First-principles data

InB5N6 (No. 189), external pressure of 4 GPa
functional: rev-vdW-DF2
conduction-band effective mass: 0.31 mₑ

TaNbO5 (Pmc21), +1.5% uniaxial strain along [010]
functional: DFT (PBE)
conduction-band effective mass: 0.76 mₑ